Simulation summary

bare Rh(111) surface, reaction MoO2Cl2 → MoO2Cl* + Cl* at a full inhibitor layer of aniline (bound by aniline → C6H6N* + ½ H2; 3.0 per nm²), less one molecule per cell,, 0.99 nm² cell; r²SCAN+rVV10 (remark: r2SCAN+rVV10's magnetism here may be an artefact); Bader atomic charge of the Rh atom taking part in the reaction, at the transition state: 0.09 e; Bader atomic charge of the Mo atom taking part in the reaction, at the transition state: 2.18 e; Bader atomic charge of the Cl atom taking part in the reaction, at the transition state: -0.51 e